Calculated properties

r2SCAN run on Y3Zr3CuTe2 (P-62m) finished: second-order elastic constant C11 = 143 GPa, second-order elastic constant C12 = 52.5 GPa, second-order elastic constant C13 = 50.1 GPa, second-order elastic constant C33 = 123 GPa, second-order elastic constant C44 = 64.5 GPa